Calculated properties

| crystal | symmetry | functional | E_f [eV atom⁻¹] |
|---|---|---|---|
| orthorhombic antiperovskite Ba3GeO | - | r2SCAN+rVV10 | -1.6 |
| Nd5Pb2Sn2 | Cmce | r2SCAN meta-GGA | -0.9 |